Relaxed structures from a DFT study of C2H6 adsorbed on chlorinated monoclinic HfO2(-111), with 2.3 terminal Cl and 6.9 bridging Cl per nm²

They can include metastable forms and reference structures, such as a clean host or a free molecule. Learned potentials proposed many of the starting structures, and made any amorphous part.

A slab (C2Cl24H6Hf36O60), relaxed in r2SCAN+rVV10 with the first 42 atoms held:
128
Lattice="11.8704 0 0 -4.9449 11.0328 0 0 0 32" pbc="T T F"
Cl 4.511 2.11 5
Cl -1.092 5.788 5.001
Cl 5.171 9.465 5
Cl -0.351 2.509 5.469
Cl 5.913 6.187 5.468
Cl 0.31 9.863 5.469
Cl 7.944 3.608 5.684
Cl 2.34 7.286 5.684
Cl -3.265 10.963 5.684
Cl 7.888 0.628 5.99
Cl 2.283 4.305 5.99
Cl -3.322 7.982 5.99
O 10.39 0.469 7.192
Hf 9.594 2.335 7.177
O 4.785 4.146 7.191
Hf 3.989 6.012 7.177
O -0.821 7.824 7.192
Hf -1.616 9.69 7.177
Hf 3.752 2.41 7.281
Hf -1.853 6.087 7.281
Hf 4.412 9.765 7.281
O 4.139 0.48 7.472
O -1.466 4.158 7.473
O 4.799 7.835 7.473
Hf 6.124 0.074 7.667
Hf 0.519 3.752 7.667
Hf 6.784 7.429 7.666
O 1.78 2.051 7.759
O 8.045 5.729 7.76
O 2.44 9.406 7.759
Hf 0.452 0.42 7.875
Hf 6.717 4.098 7.874
Hf 1.112 7.775 7.874
O 5.896 2.092 8.122
O 0.29 5.77 8.122
O 6.556 9.447 8.122
O -0.585 2.196 8.509
O 5.681 5.873 8.509
O 0.076 9.551 8.509
O 8.383 2.891 8.671
O 2.777 6.569 8.671
O -2.828 10.246 8.671
O 3.76 2.921 9.389
O -1.846 6.599 9.389
O 4.42 10.276 9.388
O 6.624 0.19 9.748
O 1.019 3.868 9.748
O 7.284 7.545 9.747
O 0.229 0.289 9.986
O 6.495 3.967 9.985
O 0.889 7.644 9.986
Hf 5.438 2.032 10.283
Hf -0.167 5.71 10.284
Hf 6.099 9.387 10.283
O 4.192 0.409 10.45
O -1.413 4.087 10.45
O 4.851 7.764 10.451
Hf -0.273 2.315 10.623
Hf 5.992 5.993 10.623
Hf 0.387 9.67 10.623
Hf 8.528 3.478 10.666
Hf 2.922 7.154 10.667
Hf -2.683 10.832 10.667
O 9.672 1.692 10.829
O 4.067 5.368 10.829
O -1.538 9.046 10.829
Hf 8.43 0.061 10.98
Hf 2.824 3.739 10.982
Hf -2.781 7.417 10.982
O 1.754 1.82 11.296
O 8.02 5.498 11.295
O 2.414 9.175 11.296
O 7.239 1.909 11.514
O 1.633 5.585 11.518
O -3.972 9.264 11.516
O 4.496 2.84 11.885
O -1.109 6.52 11.885
O 5.157 10.197 11.883
O -0.123 2.906 12.644
O 6.142 6.583 12.642
O 0.536 10.26 12.643
O 8.847 3.588 12.75
O 3.238 7.263 12.751
O -2.365 10.942 12.751
O 7.976 0.001 13.143
O 2.371 3.677 13.147
O -3.235 7.356 13.146
Hf 1.546 1.677 13.413
Hf 7.812 5.356 13.412
Hf 2.206 9.033 13.412
O 0.206 0.058 13.505
O 6.473 3.739 13.504
O 0.867 7.413 13.51
Hf 7.733 2.024 13.567
Hf 2.126 5.699 13.572
Hf -3.479 9.378 13.571
O 9.717 1.623 13.809
O 4.111 5.299 13.81
O -1.494 8.977 13.808
Hf 4.5 3.368 13.991
Hf -1.106 7.047 13.994
Hf 5.159 10.724 13.989
O 3.46 1.628 14.123
Hf -1.354 3.443 14.139
O -2.143 5.306 14.12
Hf 4.911 7.121 14.137
O 4.122 8.984 14.114
Hf -0.695 10.798 14.139
Cl 5.987 1.469 15.25
Cl 0.381 5.143 15.268
Cl 6.642 8.82 15.264
Cl 0.312 2.166 15.608
Cl 6.579 5.844 15.606
Cl 0.976 9.527 15.607
Cl 8.588 3.254 15.812
Cl 2.986 6.936 15.813
Cl -2.634 10.607 15.803
Cl 3.795 3.665 16.292
Cl -1.814 7.346 16.291
Cl 4.446 11.018 16.288
H 4.338 0.895 17.583
H 6.858 0.477 17.898
C 4.764 0.486 18.502
H -0.291 10.432 18.469
H 6.327 1.986 18.638
C 6.218 0.9 18.676
H 4.144 0.856 19.32
H 6.614 0.562 19.635

A slab (C2Cl24H6Hf36O60), relaxed in r2SCAN+rVV10 with the first 42 atoms held:
128
Lattice="11.8704 0 0 -4.9449 11.0328 0 0 0 32" pbc="T T F"
Cl 4.511 2.11 5
Cl -1.092 5.788 5.001
Cl 5.171 9.465 5
Cl -0.351 2.509 5.469
Cl 5.913 6.187 5.468
Cl 0.31 9.863 5.469
Cl 7.944 3.608 5.684
Cl 2.34 7.286 5.684
Cl -3.265 10.963 5.684
Cl 7.888 0.628 5.99
Cl 2.283 4.305 5.99
Cl -3.322 7.982 5.99
O 10.39 0.469 7.192
Hf 9.594 2.335 7.177
O 4.785 4.146 7.191
Hf 3.989 6.012 7.177
O -0.821 7.824 7.192
Hf -1.616 9.69 7.177
Hf 3.752 2.41 7.281
Hf -1.853 6.087 7.281
Hf 4.412 9.765 7.281
O 4.139 0.48 7.472
O -1.466 4.158 7.473
O 4.799 7.835 7.473
Hf 6.124 0.074 7.667
Hf 0.519 3.752 7.667
Hf 6.784 7.429 7.666
O 1.78 2.051 7.759
O 8.045 5.729 7.76
O 2.44 9.406 7.759
Hf 0.452 0.42 7.875
Hf 6.717 4.098 7.874
Hf 1.112 7.775 7.874
O 5.896 2.092 8.122
O 0.29 5.77 8.122
O 6.556 9.447 8.122
O -0.585 2.196 8.509
O 5.681 5.873 8.509
O 0.076 9.551 8.509
O 8.383 2.891 8.671
O 2.777 6.569 8.671
O -2.828 10.246 8.671
O 3.76 2.921 9.389
O -1.846 6.599 9.389
O 4.42 10.276 9.388
O 6.624 0.19 9.748
O 1.019 3.868 9.748
O 7.284 7.545 9.747
O 0.229 0.289 9.986
O 6.495 3.967 9.985
O 0.889 7.644 9.986
Hf 5.438 2.032 10.283
Hf -0.167 5.71 10.284
Hf 6.099 9.387 10.283
O 4.192 0.409 10.45
O -1.413 4.087 10.45
O 4.851 7.764 10.451
Hf -0.273 2.315 10.623
Hf 5.992 5.993 10.623
Hf 0.387 9.67 10.623
Hf 8.528 3.478 10.666
Hf 2.922 7.154 10.667
Hf -2.683 10.832 10.667
O 9.672 1.692 10.829
O 4.067 5.368 10.829
O -1.538 9.046 10.828
Hf 8.43 0.061 10.98
Hf 2.824 3.739 10.982
Hf -2.781 7.417 10.982
O 1.754 1.82 11.296
O 8.02 5.498 11.295
O 2.414 9.175 11.296
O 7.239 1.909 11.514
O 1.633 5.585 11.518
O -3.972 9.264 11.515
O 4.496 2.84 11.884
O -1.109 6.52 11.885
O 5.157 10.197 11.883
O -0.123 2.906 12.643
O 6.142 6.583 12.642
O 0.536 10.26 12.643
O 8.847 3.588 12.75
O 3.239 7.263 12.751
O -2.365 10.942 12.751
O 7.976 0.001 13.143
O 2.371 3.677 13.147
O -3.235 7.356 13.146
Hf 1.546 1.677 13.413
Hf 7.813 5.356 13.412
Hf 2.206 9.033 13.412
O 0.206 0.058 13.504
O 6.473 3.739 13.504
O 0.868 7.413 13.51
Hf 7.733 2.024 13.566
Hf 2.126 5.699 13.572
Hf -3.479 9.378 13.571
O 9.717 1.623 13.809
O 4.111 5.299 13.81
O -1.494 8.977 13.808
Hf 4.5 3.368 13.991
Hf -1.106 7.047 13.993
Hf 5.159 10.724 13.989
O 3.46 1.628 14.123
Hf -1.354 3.443 14.139
O -2.143 5.307 14.119
Hf 4.911 7.121 14.136
O 4.122 8.984 14.114
Hf -0.695 10.798 14.139
Cl 5.987 1.468 15.25
Cl 0.381 5.143 15.267
Cl 6.642 8.82 15.263
Cl 0.312 2.166 15.607
Cl 6.58 5.844 15.606
Cl 0.976 9.527 15.607
Cl 8.589 3.255 15.812
Cl 2.986 6.936 15.812
Cl -2.634 10.606 15.803
Cl 3.796 3.665 16.291
Cl -1.814 7.347 16.291
Cl 4.445 11.018 16.287
H 4.336 0.898 17.582
H 6.853 0.456 17.895
H -0.306 10.42 18.446
C 4.758 0.471 18.495
C 6.215 0.872 18.677
H 6.332 1.958 18.657
H 4.14 0.834 19.319
H 6.607 0.517 19.632

A slab (C2Cl24H6Hf36O60), relaxed in r2SCAN+rVV10 with the first 42 atoms held:
128
Lattice="11.8704 0 0 -4.9449 11.0328 0 0 0 32" pbc="T T F"
Cl 4.511 2.11 5
Cl -1.092 5.788 5.001
Cl 5.171 9.465 5
Cl -0.351 2.509 5.469
Cl 5.913 6.187 5.468
Cl 0.31 9.863 5.469
Cl 7.944 3.608 5.684
Cl 2.34 7.286 5.684
Cl -3.265 10.963 5.684
Cl 7.888 0.628 5.99
Cl 2.283 4.305 5.99
Cl -3.322 7.982 5.99
O 10.39 0.469 7.192
Hf 9.594 2.335 7.177
O 4.785 4.146 7.191
Hf 3.989 6.012 7.177
O -0.821 7.824 7.192
Hf -1.616 9.69 7.177
Hf 3.752 2.41 7.281
Hf -1.853 6.087 7.281
Hf 4.412 9.765 7.281
O 4.139 0.48 7.472
O -1.466 4.158 7.473
O 4.799 7.835 7.473
Hf 6.124 0.074 7.667
Hf 0.519 3.752 7.667
Hf 6.784 7.429 7.666
O 1.78 2.051 7.759
O 8.045 5.729 7.76
O 2.44 9.406 7.759
Hf 0.452 0.42 7.875
Hf 6.717 4.098 7.874
Hf 1.112 7.775 7.874
O 5.896 2.092 8.122
O 0.29 5.77 8.122
O 6.556 9.447 8.122
O -0.585 2.196 8.509
O 5.681 5.873 8.509
O 0.076 9.551 8.509
O 8.383 2.891 8.671
O 2.777 6.569 8.671
O -2.828 10.246 8.671
O 3.76 2.921 9.389
O -1.846 6.599 9.389
O 4.42 10.276 9.388
O 6.624 0.19 9.748
O 1.019 3.868 9.748
O 7.284 7.545 9.748
O 0.23 0.289 9.986
O 6.495 3.967 9.985
O 0.89 7.644 9.986
Hf 5.438 2.032 10.284
Hf -0.167 5.71 10.284
Hf 6.099 9.387 10.284
O 4.192 0.409 10.451
O -1.413 4.087 10.451
O 4.852 7.764 10.451
Hf -0.272 2.315 10.623
Hf 5.993 5.993 10.623
Hf 0.388 9.67 10.622
Hf 8.528 3.477 10.667
Hf 2.922 7.154 10.667
Hf -2.683 10.832 10.668
O 9.673 1.692 10.828
O 4.067 5.368 10.828
O -1.538 9.047 10.828
Hf 8.43 0.061 10.981
Hf 2.824 3.739 10.982
Hf -2.781 7.417 10.982
O 1.755 1.819 11.296
O 8.021 5.497 11.295
O 2.415 9.174 11.295
O 7.239 1.908 11.515
O 1.633 5.585 11.518
O -3.972 9.264 11.517
O 4.497 2.842 11.884
O -1.108 6.522 11.883
O 5.158 10.199 11.883
O -0.122 2.904 12.643
O 6.143 6.583 12.642
O 0.537 10.259 12.642
O 8.846 3.585 12.75
O 3.239 7.262 12.751
O -2.365 10.94 12.752
O 7.976 0.001 13.144
O 2.371 3.678 13.147
O -3.235 7.356 13.146
Hf 1.548 1.677 13.413
Hf 7.813 5.355 13.412
Hf 2.208 9.032 13.411
O 0.208 0.058 13.509
O 6.474 3.737 13.505
O 0.869 7.412 13.508
Hf 7.732 2.023 13.569
Hf 2.127 5.699 13.573
Hf -3.478 9.377 13.573
O 9.717 1.622 13.809
O 4.112 5.3 13.808
O -1.493 8.977 13.81
Hf 4.501 3.368 13.991
Hf -1.105 7.046 13.99
Hf 5.16 10.724 13.992
O 3.463 1.628 14.117
Hf -1.353 3.442 14.137
O -2.139 5.305 14.111
Hf 4.912 7.12 14.136
O 4.125 8.983 14.111
Hf -0.692 10.798 14.137
Cl 5.986 1.469 15.257
Cl 0.38 5.146 15.269
Cl 6.644 8.823 15.268
Cl 0.313 2.166 15.608
Cl 6.579 5.844 15.606
Cl 0.975 9.523 15.604
Cl 8.591 3.261 15.81
Cl 2.987 6.937 15.812
Cl -2.621 10.611 15.81
Cl 3.781 3.667 16.286
Cl -1.835 7.337 16.283
Cl 4.431 11.019 16.285
H 4.302 0.962 17.771
H -0.748 9.473 18.142
H 5.906 0.317 18.152
C 4.896 0.465 18.543
C -0.68 10.18 18.971
H 4.97 1.162 19.38
H -1.693 10.332 19.351
H -0.099 9.702 19.762

A slab (C2Cl24H6Hf36O60), relaxed in r2SCAN+rVV10 with the first 42 atoms held:
128
Lattice="11.8704 0 0 -4.9449 11.0328 0 0 0 32" pbc="T T F"
Cl 4.511 2.11 5
Cl -1.092 5.788 5.001
Cl 5.171 9.465 5
Cl -0.351 2.509 5.469
Cl 5.913 6.187 5.468
Cl 0.31 9.863 5.469
Cl 7.944 3.608 5.684
Cl 2.34 7.286 5.684
Cl -3.265 10.963 5.684
Cl 7.888 0.628 5.99
Cl 2.283 4.305 5.99
Cl -3.322 7.982 5.99
O 10.39 0.469 7.192
Hf 9.594 2.335 7.177
O 4.785 4.146 7.191
Hf 3.989 6.012 7.177
O -0.821 7.824 7.192
Hf -1.616 9.69 7.177
Hf 3.752 2.41 7.281
Hf -1.853 6.087 7.281
Hf 4.412 9.765 7.281
O 4.139 0.48 7.472
O -1.466 4.158 7.473
O 4.799 7.835 7.473
Hf 6.124 0.074 7.667
Hf 0.519 3.752 7.667
Hf 6.784 7.429 7.666
O 1.78 2.051 7.759
O 8.045 5.729 7.76
O 2.44 9.406 7.759
Hf 0.452 0.42 7.875
Hf 6.717 4.098 7.874
Hf 1.112 7.775 7.874
O 5.896 2.092 8.122
O 0.29 5.77 8.122
O 6.556 9.447 8.122
O -0.585 2.196 8.509
O 5.681 5.873 8.509
O 0.076 9.551 8.509
O 8.383 2.891 8.671
O 2.777 6.569 8.671
O -2.828 10.246 8.671
O 3.76 2.921 9.388
O -1.846 6.599 9.389
O 4.42 10.276 9.388
O 6.624 0.19 9.748
O 1.019 3.868 9.747
O 7.284 7.545 9.747
O 0.229 0.289 9.986
O 6.495 3.967 9.985
O 0.889 7.644 9.986
Hf 5.438 2.032 10.284
Hf -0.167 5.71 10.284
Hf 6.098 9.387 10.284
O 4.192 0.409 10.451
O -1.413 4.087 10.451
O 4.851 7.764 10.451
Hf -0.273 2.315 10.623
Hf 5.992 5.993 10.622
Hf 0.387 9.67 10.623
Hf 8.528 3.477 10.666
Hf 2.922 7.154 10.667
Hf -2.683 10.832 10.667
O 9.672 1.692 10.828
O 4.067 5.369 10.828
O -1.538 9.047 10.828
Hf 8.429 0.061 10.981
Hf 2.824 3.739 10.982
Hf -2.782 7.417 10.981
O 1.755 1.819 11.296
O 8.02 5.497 11.295
O 2.414 9.175 11.296
O 7.238 1.909 11.515
O 1.633 5.585 11.518
O -3.972 9.264 11.516
O 4.496 2.842 11.884
O -1.108 6.522 11.883
O 5.157 10.198 11.883
O -0.123 2.904 12.643
O 6.143 6.583 12.642
O 0.536 10.259 12.643
O 8.845 3.586 12.75
O 3.238 7.262 12.751
O -2.366 10.941 12.751
O 7.975 0.001 13.144
O 2.37 3.677 13.146
O -3.235 7.356 13.145
Hf 1.547 1.677 13.413
Hf 7.813 5.355 13.412
Hf 2.207 9.033 13.412
O 0.206 0.058 13.507
O 6.473 3.738 13.505
O 0.868 7.413 13.508
Hf 7.732 2.023 13.569
Hf 2.127 5.699 13.573
Hf -3.479 9.377 13.572
O 9.716 1.623 13.809
O 4.111 5.3 13.807
O -1.494 8.977 13.81
Hf 4.5 3.368 13.991
Hf -1.105 7.047 13.99
Hf 5.159 10.724 13.991
O 3.462 1.628 14.118
Hf -1.354 3.443 14.137
O -2.14 5.306 14.111
Hf 4.911 7.121 14.136
O 4.123 8.983 14.112
Hf -0.694 10.798 14.139
Cl 5.987 1.469 15.258
Cl 0.379 5.145 15.268
Cl 6.642 8.824 15.267
Cl 0.312 2.166 15.607
Cl 6.577 5.845 15.606
Cl 0.974 9.524 15.606
Cl 8.59 3.261 15.81
Cl 2.986 6.938 15.811
Cl -2.627 10.61 15.808
Cl 3.78 3.668 16.286
Cl -1.832 7.338 16.285
Cl 4.431 11.019 16.285
H 4.29 0.949 17.707
H -0.768 9.469 18.123
H 5.871 0.322 18.191
C 4.84 0.472 18.521
C -0.753 10.192 18.94
H 4.863 1.188 19.345
H -1.786 10.345 19.258
H -0.216 9.735 19.773
